Calculated properties

Crystal, System, Functional, Remark, Result
atomic C on the Ru/Si-terminated CsCl-type RuSi(110) surface, "C coverage 1.4 atoms/nm², lowest-energy site", r2SCAN+rVV10 on rescaled rev-vdW-DF2 geometries, the same calculation in rev-vdW-DF2 missed its lab check on pure metals, "energy of adsorption per C atom from CH4 gas, releasing 2 H2 to the gas phase (negative for an exothermic reaction) 2.54 eV"
clean W(110) surface, "C atom (bonded to 3 H and Si; one of 5 alike) of intact adsorbed SiMe3(NHSiMe3), θ = 0.88 nm⁻²", r2SCAN on r2SCAN+rVV10 geometries, "at best metastable, as a reacted form is lower", C Bader charge (ground state) -0.69 e; CLS_max − CLS_min for C 1s over like atoms (initial state) 0.31 eV